Computed values

Ru7Rh (space group Amm2), +3.6% shear strain between [001] and [100]
functional: GGA-PBEsol
density of states within about 0.2 eV of the Fermi level: 0.827 states/eV per atom
energy relative to the unstrained cell: 10.57 meV/atom
shear stress: 7.153 GPa

TiNbSi4 (space group F222), +0.8% uniaxial deformation along [100]
functional: GGA-PBE
density of states within about 0.2 eV of the Fermi level: 0.259 states/eV per atom
energy relative to the unstrained cell: 0.995 meV/atom
uniaxial stress, positive in tension: 2.638 GPa

CoAl4 (space group Ccce), constrained to the PdAl4 lattice
functional: GGA-PBE
density of states within about 0.2 eV of the Fermi level: 0.666 states/eV per atom

BaCaCd4Sb4 (space group P2/m), +1.5% uniaxial deformation along [010]
functional: GGA-PBE
remark: doubtful
density of states within about 0.2 eV of the Fermi level: 0.034 states/eV per atom

TiTa2W3 (space group P2/m), (100) in-plane biaxial strain of +2.4%
functional: LAK
density of states within about 0.2 eV of the Fermi level: 0.895 states/eV per atom

KYPt2P2 (space group Pmm2)
functional: r²SCAN
density of states within about 0.2 eV of the Fermi level: 0.357 states/eV per atom

Sn2O (space group I41/amd)
functional: GGA-PBEsol
density of states within about 0.2 eV of the Fermi level: 0.256 states/eV per atom

SrCdAlSi2 (space group P3m1)
functional: PW91
density of states within about 0.2 eV of the Fermi level: 0.404 states/eV per atom